First-principles data

With optB86b-vdW, we obtain for orthorhombic LaGeBi2 (space group Pmma) a density of 8.65 g/cm³, an energy above competing phases of 123 meV/atom and a states at Fermi level of 0.41 per eV per atom.
With r²SCAN+rVV10, we obtain for trigonal Hg6Al(BF4)As2Te2F4 (space group P3m1) a density of 6.94 g/cm³, an energy above competing phases of 41 meV/atom and a cohesive energy of 3.36 eV/atom.
Calculations on tetragonal TaNb2Bi (space group I4/mmm) with DFT (r2SCAN) yield a density of 10.77 g/cm³, an energy above competing phases of 47 meV/atom, a cohesive energy of 5.78 eV/atom and a states at Fermi level of 0.80 per eV per atom.
With DFT (r2SCAN), we obtain for cubic Cu2O (space group Fd-3m) a density of 3.24 g/cm³, an energy above competing phases of 241 meV/atom and a cohesive energy of 3.82 eV/atom. Measurements on Cu2O (Pn-3m) find a density of 6 g/cm³ (293 to 298 K) and a cohesive energy of 3.8 eV per atom (heat of atomization of crystalline solid).
With DFT (r2SCAN), we obtain for Zr6In4C3H2 (space group P3m1) a density of 6.91 g/cm³, an energy above competing phases of 45 meV/atom, a cohesive energy of 5.46 eV/atom and a states at Fermi level of 0.40 per eV per atom.
Calculations on monoclinic La3Cu3P4 (space group C2/m) (no spin) with DFT (r2SCAN) yield a density of 5.87 g/cm³, a cohesive energy of 4.82 eV/atom and a states at Fermi level of 0.075 per eV per atom.
With DFT (r2SCAN), we obtain for orthorhombic CaNiSi2 (space group Cmcm) a density of 3.86 g/cm³, a cohesive energy of 4.63 eV/atom and a states at Fermi level of 0.392 per eV per atom.
With r²SCAN+rVV10, we obtain for orthorhombic MgZn2TeSe2 (space group Cmc21) a density of 4.77 g/cm³, an energy above competing phases of 52 meV/atom and a cohesive energy of 3.06 eV/atom.
With DFT (r2SCAN), we obtain for monoclinic Y2Th3N6 (space group C2/m) a density of 8.10 g/cm³, an energy above competing phases of 205 meV/atom and a cohesive energy of 6.66 eV/atom.
With DFT (r2SCAN), we obtain for cubic CuGe (space group P213) a density of 7.65 g/cm³, an energy above competing phases of 307 meV/atom, a cohesive energy of 3.58 eV/atom and a states at Fermi level of 0.30 per eV per atom.
Calculations on tetragonal Sc11Ti8Sb8Te3 (space group I4/mmm) with DFT (PBEsol) yield a density of 5.85 g/cm³, an energy above competing phases of 13 meV/atom and a states at Fermi level of 0.89 per eV per atom.
With DFT (r2SCAN), we obtain for orthorhombic LaMoSbO6 (space group Pnna) a density of 5.66 g/cm³, an energy above competing phases of 42 meV/atom and a cohesive energy of 5.68 eV/atom.
With DFT (r2SCAN), we obtain for orthorhombic Ni5Si3 (space group Pbam) a density of 7.36 g/cm³, an energy above competing phases of 52 meV/atom, a cohesive energy of 5.11 eV/atom and a states at Fermi level of 0.51 per eV per atom.
Calculations on Bi12ZnGa11O48 (space group Cmmm) with hybrid DFT (HSE06) yield a density of 8.11 g/cm³ and an energy above competing phases of 152 meV/atom.
With r²SCAN+rVV10, we obtain for monoclinic Cs2MgS3 (space group Cc) a density of 3.29 g/cm³, an energy above competing phases of 74 meV/atom and a cohesive energy of 3.38 eV/atom.
With r²SCAN+rVV10, we obtain for rhombohedral Ca2SnGeTe4 (space group R3m) a density of 5.29 g/cm³ and a cohesive energy of 3.74 eV/atom.